Simulation summary

| Formula | Space group | System | Functional | Remark | Result |
|---|---|---|---|---|---|
| NiPt₅ | No. 6 | - | r2SCAN | doubtful | electronic DOS in a window of about ±0.4 eV centered on the Fermi energy 0.882 states/eV per atom; spin polarization near E_F -12.65 %; largest local magnetic moment (spin contribution) 1.238 Bohr magnetons |
| Ti4PdS8 | F-43m | neutral Ti vacancy, 52-atom cell, from the pure elements | rev-vdW-DF2 | doubtful: it includes the strain energy of another functional's geometry | E_form 5.15 eV |
| PdPt₃Ca₂Si₄ | No. 21 | - | SG4 | - | electronic DOS in a window of about ±0.4 eV centered on the Fermi energy 0.428 states/eV per atom |
| Pt₆RhCo₂Sc₃ | No. 12 | - | HSE06 | doubtful | ΔE_mix vs. P4/mmm ScRhPt₂ and P4/mmm ScCoPt₂ -30.32 meV/atom |
| BiNa₂KBr₆ | No. 146 | Zn atom occupying a Na lattice site (Zn_Na) (site 2 of 2), on 1 of 6 sublattice sites | PBEsol | - | substitution energy 3.22 eV |
| Sn₂Au₃Pd₂(100) | No. 12 | 9.2 Å thin film | PBEsol | - | E_vac − E_F 4.68 eV |
| Ti₄As₃ | No. 220 | neutral As self-interstitial (Asᵢ), calculated in a cell of 28 atoms | PBEsol | - | electronic DOS in a window of about ±0.4 eV centered on the Fermi energy 0.737 states/eV per atom |
| SnSeTe(110) | No. 12 | 7.6 Å thin film | r2SCAN | - | E_vac − E_F 4.94 eV |
| VW2Ge3Si3 | I4mm | Al substituting for Ge (next to 1 Ge, 4 Si, 1 V and 4 W), 1 in 12 | PET-MAD-S 1.6 (machine-learned potential) | - | substitution energy -0.59 eV |
| AuHf₄GeN₂(112̄0) | No. 187 | 6.4 Å thin film | HSE06 | doubtful: it includes the strain energy of another functional's geometry | surface energy per unit area 1.81 J m-2 |
| AlTa₃ | - | (010) film, thickness ≈ 10 Å, indices referred to the ordered cell, Ga substituted for the outermost Al | HSE12 | - | electronic DOS in a window of about ±0.2 eV centered on the Fermi energy 0.446 states/eV per atom |
| AlAg₄Mg₃ | No. 139 | - | rev-vdW-DF2 | - | electronic DOS in a window of about ±0.4 eV centered on the Fermi energy 0.239 states/eV per atom |
| AlLiRb₂F₆ | No. 164 | Si atom occupying an Al lattice site (Si_Al), on 1 of 6 sublattice sites | PBEsol | - | calculated width of the largest electronic gap close to E_F 6.622 eV; calculated electronic gap between occupied and empty levels 0.000 eV |
| Ni2Cu13 | P-1 | (100) surface, 8.1 Å film | PBEsol | - | surface energy per unit area 2.07 J m-2 |
| Co₂RhTa | No. 123 | Ni atom occupying a Rh lattice site (Ni_Rh), Ni doping level: 25% | TPSS | doubtful: the average over energy may be far from the value at the Fermi level itself, and can even change the other way | electronic DOS in a window of about ±0.4 eV centered on the Fermi energy 0.889 states/eV per atom |
| KAgLa2Cd2F12 | P-6 | - | vdW-DF2 | doubtful: it includes the strain energy of another functional's geometry | formation energy -3.37 eV/atom |
| Fe₆CaGe₆ | No. 191 | Ru atom occupying a Fe lattice site (Ru_Fe), on 1 of 18 sublattice sites | HSE06 | doubtful: the run may have ended in a false, metastable or unconverged electronic or spin state | electronic DOS in a window of about ±0.4 eV centered on the Fermi energy 0.238 states/eV per atom; spin polarization near E_F -7.25 %; total spin magnetic moment of the cell 1.552 Bohr magnetons; largest local magnetic moment (spin contribution) 2.843 Bohr magnetons |
| AgAlSSe | I212121 | - | BEEF-vdW | - | calculated width of the largest electronic gap close to E_F 1.729 eV; calculated electronic gap between occupied and empty levels 1.729 eV |
| Lu₄Ag₃LiTe₈ | No. 164 | - | HSE06 | doubtful: the cell may not be fully relaxed | average volume per atom 27.7 A^3/atom |
| Ti₂CaSrO₆ | No. 121 | neutral Ca monovacancy (V_Ca), 40-site supercell, all Δμ = 0 relative to the elemental phases | r2SCAN | - | E_form 9.53 eV |
| InCu₂ScO₄ | No. 12 | Ni atom occupying a Cu lattice site (Ni_Cu) (site 2 of 3), on 1 of 8 sublattice sites | HSE06 | doubtful: it includes the strain energy of another functional's geometry | substitution energy -0.11 eV |
| WC-type NbN | - | Zn atom occupying a Nb lattice site (Zn_Nb), Zn doping level: 25% | r2SCAN | - | electronic DOS in a window of about ±0.4 eV centered on the Fermi energy 0.430 states/eV per atom |
| MgGa2SnO6 | R3 | - | PBEsol | - | calculated width of the largest electronic gap close to E_F 2.452 eV; calculated electronic gap between occupied and empty levels 2.452 eV |
| SrIr2Ge2 | I4/mmm | Ag substituting for Ir, 1 in 10 | optB88-vdW | - | electronic DOS in a window of about ±0.4 eV centered on the Fermi energy 0.387 states/eV per atom |